Computed values

Crystal & Symmetry & Functional & Result \\
\hline
ScIn3O6 & Ia-3 & DFT (r2SCAN) & formation energy -2.32 eV/atom \\
La$_{2}$Rh$_{3}$C$_{2}$ & No. 65 & DFT (r2SCAN) & density 7.92 g/cm³; energy above competing phases 169 meV/atom; cohesive energy 6.03 eV/atom; states at Fermi level 0.35 per eV per atom \\
HfNbMnFe$_{3}$ & No. 160 & DFT (r2SCAN) & volume 14.2 Å³/atom \\
SrNbWTe$_{5}$ & No. 2 & DFT (r2SCAN) & density 6.53 g/cm³; energy above competing phases 181 meV/atom; cohesive energy 4.02 eV/atom; states at Fermi level 0.27 per eV per atom \\
SrCeMnCrO$_{6}$ & No. 4 & r2SCAN+U & calculated band gap 0.41 eV \\
ordered ScSe$_{0.5}$S$_{0.5}$ & No. 160 & DFT (r2SCAN) & formation energy -1.98 eV/atom \\
CaRuSiSe$_{5}$ & No. 4 & DFT (r2SCAN) & density 4.95 g/cm³; energy above competing phases 152 meV/atom; cohesive energy 4.03 eV/atom \\
Tl$_{2}$UO$_{6}$ & No. 60 & r2SCAN+rVV10 & magnetic moment 0.00 μB/atom \\
Ti2VO5 & Cc & hybrid DFT (HSE06) & calculated band gap 1.24 eV \\
Cr$_{2}$GaN & No. 194 & DFT (r2SCAN) & magnetic moment 0.00 μB/atom \\
PdGeS$_{3}$ & No. 12 & rev-vdW-DF2 & formation energy -0.38 eV/atom \\
AuHfTiO5 & P2/m & r2SCAN+U & magnetic moment 0.00 μB/atom \\